Computed values

DFT-LDA predicts that Ti3Al7 (C2/m, #12) has a DOS within ~0.2 eV of EF of 0.476 states/eV per atom. DFT (r2SCAN) gives ordered Mg0.25Hg0.25Zn0.125Cd0.375S (Pm, #6) a harmonic average of the effective mass of holes over crystal directions of 0.448 mₑ and an alloy formation enthalpy from the R3m parent compounds MgHgZn2S4 and MgHgCd2S4 of 1.874 meV/atom.